VIrAl2(110) [Fm-3m], 8.5-Å-thick slab; LDA; density of states within about 0.2 eV of the Fermi energy 0.821 states/eV per atom; electron spin polarization in an energy window around E_F 50.98 %; largest local magnetic moment (spin contribution) 1.913 μ_B
In5Se [Cm]; r2SCAN; density of states within about 0.2 eV of the Fermi energy 0.364 states/eV per atom
Ba2LaO3(010) [Immm], 10.6-Å-thick slab; r2SCAN; density of states within about 0.2 eV of the Fermi energy 0.385 states/eV per atom
Zr2TiN [P6_3/mmc]; LDA; density of states within about 0.2 eV of the Fermi energy 0.980 states/eV per atom
Pd2Ni6N(111) [Fm-3m], 16.9-Å-thick slab; MGGAC; density of states within about 0.2 eV of the Fermi energy 1.233 states/eV per atom
Ru2PtCuAl2(010) [Cmmm], 12.6-Å-thick slab; WC; density of states within about 0.2 eV of the Fermi energy 0.904 states/eV per atom
MgIr2O6(001) [P4_2/mnm], 9.3-Å-thick slab; LDA; density of states within about 0.2 eV of the Fermi energy 0.691 states/eV per atom
Cu2SnTe3 [Imm2], (100) surface, 8.6 Å film; TASK; density of states within about 0.2 eV of the Fermi energy 0.529 states/eV per atom